Computed values

formula, space group, case, method, remark, result
HfTa(AsO4)3, #161, -, r²SCAN, has imaginary modes, most imaginary phonon frequency -22 cm-1; highest phonon frequency 1068 cm-1
HfTaO3N, P21, at 600 K, r²SCAN, -, lattice thermal conductivity within one 100 nm grain (a) 4.4 W/(m K); lattice thermal conductivity within one 100 nm grain (b) 5.3 W/(m K); lattice thermal conductivity within one 100 nm grain (c) 4.4 W/(m K)